First-principles data

Q: What does HSE06+D3(BJ) give for C6H13ClN2 [Cmc21]?
A: The electron band mass is 1.13 m0.

Task: estimate the MS0 result for Sr3Al2O6 [I4/mmm].
Answer: electron band mass 0.60 m0

Q: What does r2SCAN+D3(BJ) give for Hf3S5Se [Cm] (remark: doubtful)?
A: The electron band mass is 0.60 m0.

Q: What does DFT-LDA give for Bi2Te3 (dibismuth tritelluride) [P-3m1] (+1% biaxial strain in the (0001) plane)?
A: The electron band mass is 0.10 m0.
Experiment gives unstrained Bi2Te3 (tetradymite, R-3m) an electron mass of 0.58 m_e (density-of-states).

Task: estimate the r2SCAN+D3(BJ) result for C16H11ClO [P1] (+1% biaxial strain in the (001) plane) (remark: doubtful).
Answer: electron band mass 5.68 m0

Task: estimate the vdW-DF2 result for HgBr3 [C2] (remark: doubtful: it relaxed to a cell whose proportions differ from the given one's by over 8%).
Answer: electron band mass 0.51 m0

Task: estimate the HSE result for La4SnPbO10 [P2/m] (+4.5% uniaxial strain along [010]).
Answer: electron band mass 0.44 m0

Task: estimate the HSE result for Sn2SiSSe5 [P3m1].
Answer: electron band mass 0.48 m0

Q: What does r2SCAN+D3(BJ)-ATM give for C13H9BrN2O2Se [P21/c]?
A: The electron band mass is 5.74 m0.

Q: What does r2SCAN+D3(BJ) give for C17H15AsO4 [P1] (remark: doubtful)?
A: The electron band mass is 3.16 m0.

Q: What does GGA-PBEsol give for Ag2UO4 [I4/mmm]?
A: The electron band mass is 0.40 m0.

Q: What does GGA-PBEsol give for Pb3MgSe4 [R-3m] (+1.5% uniaxial strain along [1-100], other dimensions held) (remark: doubtful: the gap is so narrow that the bands may be inverted)?
A: The electron band mass is 0.21 m0.